Calculated properties

hydroxylated (-111) surface of monoclinic HfO<sub>2</sub> with 2.3 terminal and 2.3 bridging OH groups per nm², surface Hf atom (bonded to 6 O, and to N of the adsorbate; 1.6 Å below the adsorbate-free surface's top heavy atom) beside the adsorbed product of the step O-H* + SiMe2(NMe2)2 → O-SiMe2(NMe2)* + HNMe2, surface coverage 0.76 nm⁻² by r²SCAN on r²SCAN+rVV10 geometries (remark: the product may have lower forms) → ground-state q<sub>Bader</sub>(Hf) 2.66 e, QTAIM charge of Hf in the presence of the core hole, including the hole's charge 2.77 e